formula & symmetry & functional & remark & energy of formation [eV per atom] \\
\hline
AuCuIn4 & I422, No. 97 & LDA & doubtful: it includes the strain energy of another functional's geometry & -0.1 \\
Cd2SSe & P-4m2, No. 115 & HSE06 & - & -0.8 \\
LiNbO3-type ZnGeO3 & R3c & r2SCAN & - & -1.7 \\
MgZn3O4 & I4/mmm, No. 139 & LDA & - & -2.1 \\
Au2Cu2SnSb & I4mm, No. 107 & SevenNet-l3i5 (machine-learned potential) & - & -0.1 \\
RbGaO2 & I-42d, No. 122 & SCAN & doubtful: it includes the strain energy of another functional's geometry & -2.0 \\
Sr4PbTe5 & I4/m, No. 87 & r²SCAN+SOC & doubtful: it includes the strain energy of another functional's geometry & -1.7 \\
CsMg4SbBi2 & P4/mmm & PBEsol & - & -0.4 \\
Ga4N3Sb & Pm, No. 6 & HSE06 & - & -0.1 \\
PtNi2Co3 & P4/mmm, No. 123 & BEEF-vdW & - & 0.0 \\
SnGe5Pb2 & R3m, No. 160 & MS-PBEl & doubtful: it includes the strain energy of another functional's geometry & 0.2 \\
Zr2InN MAX phase & - & OFR2 & - & -1.2 \\
CoSn4 & Ccce, No. 68 & AM05 & - & -0.1 \\
SnHfO3 & R3m, No. 160 & MACE-MPA-0 (machine-learned potential) & - & -2.7 \\
La4Pt4MgCd & C2/m, No. 12 & PET-MAD-S 1.6 (machine-learned potential) & - & -1.0 \\
TlCdInI2Br4 & C2, No. 5 & PBEsol & - & -0.9 \\
TaTiSi4 & Cm, No. 8 & PET-MAD-S 1.6 (machine-learned potential) & - & -0.1 \\
W8Hg & I4/mmm, No. 139 & LDA & - & 0.3 \\
Cu2As & Fm-3m, No. 225 & MACE-MPA-0 (machine-learned potential) & - & 0.0 \\
Ir2Si & P-62m, No. 189 & LDA & doubtful: it includes the strain energy of another functional's geometry & -0.3 \\
LiCuAl2Se4 & I-4 & PBEsol & - & -0.8 \\
CaAuZn2Sn & I4mm, No. 107 & SevenNet-l3i5 (machine-learned potential) & - & -0.4 \\
Hf2Pt2TlSb & I-42d & LDA & doubtful: it includes the strain energy of another functional's geometry & -0.8 \\
Pd3HfSe5 & R3, No. 146 & optB86b-vdW & doubtful: it includes the strain energy of another functional's geometry & -0.4 \\
SrMgCo2Si2 & P-3m1, No. 164 & r²SCAN+rVV10 & - & -0.3 \\
HfAuAl & F-43m, No. 216 & PET-OMAD-S (machine-learned potential) & - & -0.5 \\
InHBr & Immm & PET-MAD-S 1.6 (machine-learned potential) & - & -0.5 \\
ThTeF2 & Pmmn, No. 59 & SevenNet-0+D3(BJ) (machine-learned potential) & - & -2.9 \\
MgPb2HgTe4 & Pm, No. 6 & PET-OMat-S (machine-learned potential) & - & -0.4 \\
Cs2SeF2Cl4 & I4/mmm, No. 139 & WC & - & -1.6 \\
YTaN2 & P63/mmc, No. 194 & HSE06 & - & -1.6 \\
ZrMoGe2Si2 & C2/m, No. 12 & PBEsol & - & -0.4 \\